Calculated properties

| Formula | Space group | Case | Functional | Surface energy [J/m2] |
|---|---|---|---|---|
| (0 0 1) LiNb3O8 surface | No. 14 | terminated by O over O | r²SCAN | 0.7 |